When a Bi dopant on a Te site (site 2 of 4) in 1T'-molybdenum ditelluride (dopant: Bi, 6.25%) is calculated with r²SCAN+D3(BJ), the mean density of states in a window of roughly ±0.4 eV centred on EF is 0.324 states/eV per atom.

We ran GGA-PBEsol on a neutral Ti-on-Si antisite in C54 TiSi2 (Fddd) (36-atom cell) and found that its mean density of states in a window of roughly ±0.4 eV centred on EF is 0.432 states/eV per atom.